Simulation summary

Crystal & Space group & System & Theory & Remark & Result \\
\hline
SnTaSe4 & P2/m & 2D sheet, 1 layer thick & DFT (LDA) & - & density of states at the Fermi level 0.499 states/eV per atom \\
PtNiGeSi & Pmn21 & (100) surface, 7.1 Å film & DFT-PBEsol & - & density of states at the Fermi level 0.383 states/eV per atom \\
Mo2W2Nb (010) & Fmmm & 9.0 Å thin film & DFT-PBEsol & - & density of states at the Fermi level 0.779 states/eV per atom \\
ordered MnGa0.5Al0.5 (110) & Pmmm & 13.0 Å thin film & DFT (r2SCAN) & doubtful & density of states at the Fermi level 0.446 states/eV per atom; spin polarisation near the Fermi level -22.82 % \\
ordered NiGe0.5Si0.5 (001) & P21/m & 11.5 Å thin film & DFT (LDA) & - & density of states at the Fermi level 0.424 states/eV per atom \\
W3Nb2S5Se5 & Cm & 2D sheet, 2L & DFT (r2SCAN) & doubtful & density of states at the Fermi level 0.280 states/eV per atom \\
NbSiC2 & R3m & - & DFT-PBEsol & - & density of states at the Fermi level 0.499 states/eV per atom; mean Fermi velocity 3.350 10⁵ m/s \\
TaZr (010) & Cmmm & 14.3 Å thin film & DFT-PBEsol & - & density of states at the Fermi level 1.529 states/eV per atom \\